DFT results

Compound & Symmetry & Theory & ΔH$_f$ [eV per atom] \\
\hline
Mn4BC & I422 & RPA@r2SCAN & -0.1 \\